Computed values

Q: What does r2SCAN meta-GGA give for Ir2RuV3 [P4/mmm]?
A: The resistivity times mean free path along worst axis is 16.0 ×10⁻¹⁶ Ω m².

Task: estimate the r2SCAN meta-GGA result for CaLa2Si4Zn4 [Immm].
Answer: resistivity times mean free path along worst axis 56.3 ×10⁻¹⁶ Ω m²

Task: estimate the r2SCAN meta-GGA result for As2GeHf3 [Immm].
Answer: resistivity times mean free path along worst axis 13.6 ×10⁻¹⁶ Ω m²

Task: estimate the r2SCAN meta-GGA result for TmNi4As2 [P42/mnm].
Answer: resistivity times mean free path along worst axis 24.2 ×10⁻¹⁶ Ω m²

Q: What does r2SCAN meta-GGA give for Al6HfTi [P4/mmm]?
A: The resistivity times mean free path along worst axis is 9.75 ×10⁻¹⁶ Ω m².

Q: What does r2SCAN meta-GGA give for PdS8Ta4 [P63/mmc]?
A: The resistivity times mean free path along worst axis is 38.5 ×10⁻¹⁶ Ω m² and the spin polarisation of current is -6 %.

Task: estimate the r2SCAN meta-GGA result for In3Sc5 [P63/mcm].
Answer: resistivity times mean free path along worst axis 29.1 ×10⁻¹⁶ Ω m²

Q: What does r2SCAN meta-GGA give for MgRhPd2B [P4/mmm]?
A: The resistivity times mean free path along worst axis is 162 ×10⁻¹⁶ Ω m².

Task: estimate the r2SCAN meta-GGA result for PdRhS4V [Imma].
Answer: resistivity times mean free path along worst axis 28.1 ×10⁻¹⁶ Ω m² and spin polarisation of current -3 %

Task: estimate the r2SCAN+U result for Am2CrO6Ta [C2/m].
Answer: resistivity times mean free path along worst axis 497 ×10⁻¹⁶ Ω m² and spin polarisation of current 100 %

Task: estimate the r2SCAN meta-GGA result for ZnMnCrS4 [Imma].
Answer: resistivity times mean free path along worst axis 67.9 ×10⁻¹⁶ Ω m² and spin polarisation of current 100 %

Task: estimate the r2SCAN meta-GGA result for VCo5Al4 [P4/mmm].
Answer: resistivity times mean free path along worst axis 33.8 ×10⁻¹⁶ Ω m²

Task: estimate the r2SCAN meta-GGA result for CoGe2Pd [Pmc21].
Answer: resistivity times mean free path along worst axis 82.5 ×10⁻¹⁶ Ω m²

Task: estimate the r2SCAN meta-GGA result for AuInSrZn2 [I4mm].
Answer: resistivity times mean free path along worst axis 16.9 ×10⁻¹⁶ Ω m²

Task: estimate the r2SCAN meta-GGA result for Y3Ni4 [Cmcm].
Answer: resistivity times mean free path along worst axis 53.8 ×10⁻¹⁶ Ω m²

Task: estimate the r2SCAN meta-GGA result for NbFe4Al3 [P4/mmm].
Answer: resistivity times mean free path along worst axis 41.9 ×10⁻¹⁶ Ω m²

Task: estimate the r2SCAN meta-GGA result for AsRh2Sb [P21/m].
Answer: resistivity times mean free path along worst axis 30.9 ×10⁻¹⁶ Ω m²

Q: What does r2SCAN meta-GGA give for Pd2Pt3Y [P6/mmm]?
A: The resistivity times mean free path along worst axis is 13.2 ×10⁻¹⁶ Ω m².

Task: estimate the r2SCAN meta-GGA result for Mg5HfRh6 [Cmmm].
Answer: resistivity times mean free path along worst axis 13.3 ×10⁻¹⁶ Ω m²

Task: estimate the r2SCAN meta-GGA result for CaPtSn3 [I4mm].
Answer: resistivity times mean free path along worst axis 24.9 ×10⁻¹⁶ Ω m²

Task: estimate the r2SCAN meta-GGA result for AlInZr4 [C2/m].
Answer: resistivity times mean free path along worst axis 33.7 ×10⁻¹⁶ Ω m²

Task: estimate the r2SCAN meta-GGA result for FeMgY [Cmcm].
Answer: resistivity times mean free path along worst axis 67.5 ×10⁻¹⁶ Ω m²

Q: What does r2SCAN meta-GGA give for Pd3Sn4Y2Zn [P-4m2]?
A: The resistivity times mean free path along worst axis is 28.1 ×10⁻¹⁶ Ω m².

Q: What does r2SCAN meta-GGA give for Ag2Li2Sb2Sr [R-3m]?
A: The resistivity times mean free path along worst axis is 181 ×10⁻¹⁶ Ω m².